Computed values

Reacted Cl2 (split into 2 × Cl (on Ir)) on Ir(111), with a quarter layer of O in fcc hollows (2×2) (coverage 0.98 per nm²) was studied in r2SCAN on r2SCAN+rVV10 geometries (remark: other products may be lower), where its work function Φ of the adsorbate/substrate system equals 6.07 eV.